DFT results

* Ti$_{4}$CrWN$_{6}$ (space group No. 12): PBEsol (remark: doubtful: it includes the strain energy of another functional's geometry) mixing energy relative to Ti$_{2}$CrN$_{3}$ and Ti$_{2}$WN$_{3}$ in the Immm structure 2.803 meV per atom